{"compound": "SnNbS2", "space_group": "P63/mmc", "method": "r2SCAN, for the best-conducting or the mean polarisation", "first plasmon energy E_p (best-conducting or mean polarisation) [eV]": 19.89}
{"compound": "MgPdSn", "space_group": "P63mc", "system": "wavelength: 633, thickness: 10", "method": "PBEsol, for the best-conducting or the mean polarisation", "first plasmon energy E_p (best-conducting or mean polarisation) [eV]": 14.08}
{"compound": "CaCu4Zn2", "space_group": "I4/mmm", "method": "r2SCAN, for the best-conducting or the mean polarisation", "first plasmon energy E_p (best-conducting or mean polarisation) [eV]": 12.52}
{"compound": "GaSi3Sr2", "space_group": "P-6m2", "method": "r2SCAN, for the best-conducting or the mean polarisation", "first plasmon energy E_p (best-conducting or mean polarisation) [eV]": 13.25}
{"compound": "CHf3N2", "space_group": "P-3m1", "method": "r2SCAN, for the best-conducting or the mean polarisation", "remark": "above a zero of ε1 at 2.66 eV that is too damped to count", "first plasmon energy E_p (best-conducting or mean polarisation) [eV]": 19.19}
{"compound": "CaGaGe", "space_group": "P6_3/mmc", "method": "r2SCAN, for the best-conducting or the mean polarisation", "remark": "above a zero of ε1 at 0.55 eV that is too damped to count", "first plasmon energy E_p (best-conducting or mean polarisation) [eV]": 13.74}
{"compound": "HfSSi", "space_group": "P4/nmm", "method": "r2SCAN, for the best-conducting or the mean polarisation", "first plasmon energy E_p (best-conducting or mean polarisation) [eV]": 20.93}
{"compound": "BaGe3", "space_group": "Pm-3m", "system": "wavelength: 800, thickness: 10", "method": "PBEsol, for the best-conducting or the mean polarisation", "first plasmon energy E_p (best-conducting or mean polarisation) [eV]": 14.41}
{"compound": "Ga5PdSr3", "space_group": "P-62m", "method": "r2SCAN, for the best-conducting or the mean polarisation", "first plasmon energy E_p (best-conducting or mean polarisation) [eV]": 11.16}
{"compound": "AlB2-type NbB2", "space_group": "P6/mmm", "method": "r2SCAN, for the best-conducting or the mean polarisation", "first plasmon energy E_p (best-conducting or mean polarisation) [eV]": 23.48}
{"compound": "S2Sn2Ta", "space_group": "R3m", "method": "r2SCAN, for the best-conducting or the mean polarisation", "first plasmon energy E_p (best-conducting or mean polarisation) [eV]": 4.84}
{"compound": "BaNiSb3", "space_group": "Pm-3m", "method": "r2SCAN+rVV10, for the best-conducting or the mean polarisation", "first plasmon energy E_p (best-conducting or mean polarisation) [eV]": 13.23}
{"compound": "LaRu2Si2", "space_group": "I4/mmm", "system": "wavelength: 633, thickness: 10", "method": "r2SCAN, for the best-conducting or the mean polarisation", "first plasmon energy E_p (best-conducting or mean polarisation) [eV]": 16.12}
{"compound": "Mg4Al3Ge4", "space_group": "C2/m", "system": "wavelength: 300, thickness: 10", "method": "PBEsol, for the best-conducting or the mean polarisation", "first plasmon energy E_p (best-conducting or mean polarisation) [eV]": 14.93}
{"compound": "NaAcBi2Te", "space_group": "P4/nmm", "system": "wavelength: 633, thickness: 10", "method": "r2SCAN+rVV10, for the best-conducting or the mean polarisation", "first plasmon energy E_p (best-conducting or mean polarisation) [eV]": 13.30}
{"compound": "KAc2SbTe5", "space_group": "Pmm2", "method": "r2SCAN+rVV10, for the best-conducting or the mean polarisation", "remark": "above a zero of ε1 at 2.62 eV that is too damped to count", "first plasmon energy E_p (best-conducting or mean polarisation) [eV]": 12.59}
{"compound": "F6Hg3Sb", "space_group": "P-3m1", "method": "r2SCAN+rVV10, for the best-conducting or the mean polarisation", "first plasmon energy E_p (best-conducting or mean polarisation) [eV]": 4.24}
{"compound": "BaIn2Pb2", "space_group": "I4/mmm", "system": "wavelength: 300, thickness: 10", "method": "PBEsol, for the best-conducting or the mean polarisation", "first plasmon energy E_p (best-conducting or mean polarisation) [eV]": 10.24}
{"compound": "HgMg3Sr", "space_group": "P4/nmm", "method": "r2SCAN, for the best-conducting or the mean polarisation", "first plasmon energy E_p (best-conducting or mean polarisation) [eV]": 10.30}
{"compound": "Ba2SeZn3", "space_group": "R-3m", "method": "r2SCAN+rVV10, for the best-conducting or the mean polarisation", "first plasmon energy E_p (best-conducting or mean polarisation) [eV]": 9.64}
{"compound": "YCoGa5", "space_group": "P4/mmm", "method": "r2SCAN, for the best-conducting or the mean polarisation", "remark": "above a zero of ε1 at 1.43 eV that is too damped to count", "first plasmon energy E_p (best-conducting or mean polarisation) [eV]": 14.85}
{"compound": "AlCuMg", "space_group": "Cmcm", "method": "r2SCAN, for the best-conducting or the mean polarisation", "first plasmon energy E_p (best-conducting or mean polarisation) [eV]": 14.35}
{"compound": "Au2Ca3Mg2Te2", "space_group": "R-3m", "method": "r2SCAN+rVV10, for the best-conducting or the mean polarisation", "first plasmon energy E_p (best-conducting or mean polarisation) [eV]": 12.12}
{"compound": "BaCu6P2", "space_group": "P4/mmm", "method": "r2SCAN+rVV10, for the best-conducting or the mean polarisation", "first plasmon energy E_p (best-conducting or mean polarisation) [eV]": 12.84}
{"compound": "ordered Ta0.5Nb2.5Te2", "space_group": "P4/mmm", "system": "wavelength: 633, thickness: 10", "method": "r2SCAN+rVV10, for the best-conducting or the mean polarisation", "remark": "above a zero of ε1 at 1.52 eV that is too damped to count", "first plasmon energy E_p (best-conducting or mean polarisation) [eV]": 19.96}
{"compound": "HfTaB3", "space_group": "Cmcm", "method": "r2SCAN, for the best-conducting or the mean polarisation", "remark": "above a zero of ε1 at 1.64 eV that is too damped to count", "first plasmon energy E_p (best-conducting or mean polarisation) [eV]": 23.02}
{"compound": "GaMg2Pt", "space_group": "Fm-3m", "method": "r2SCAN, for the best-conducting or the mean polarisation", "first plasmon energy E_p (best-conducting or mean polarisation) [eV]": 14.29}
{"compound": "TaSiAs", "space_group": "P4/nmm", "method": "r2SCAN+rVV10, for the best-conducting or the mean polarisation", "remark": "above a zero of ε1 at 0.67 eV that is too damped to count", "first plasmon energy E_p (best-conducting or mean polarisation) [eV]": 21.43}
{"compound": "Li2O5Y3", "space_group": "C2/m", "system": "wavelength: 633, thickness: 200", "method": "PBEsol, for the best-conducting or the mean polarisation", "first plasmon energy E_p (best-conducting or mean polarisation) [eV]": 2.21, "threshold energy for interband transitions to give ε″ = 1 (most conductive or averaged polarisation) [eV]": 5.04}
{"compound": "As2Co2Rb", "space_group": "I4/mmm", "method": "r2SCAN, for the best-conducting or the mean polarisation", "remark": "above a zero of ε1 at 0.91 eV that is too damped to count", "first plasmon energy E_p (best-conducting or mean polarisation) [eV]": 11.07}
{"compound": "PPt2Sr", "space_group": "P6_222", "method": "r2SCAN, for the best-conducting or the mean polarisation", "first plasmon energy E_p (best-conducting or mean polarisation) [eV]": 12.15}
{"compound": "RhSiSr3", "space_group": "P4/nmm", "system": "wavelength: 633, thickness: 10", "method": "PBEsol, for the best-conducting or the mean polarisation", "remark": "above a zero of ε1 at 5.02 eV that is too damped to count", "first plasmon energy E_p (best-conducting or mean polarisation) [eV]": 7.34}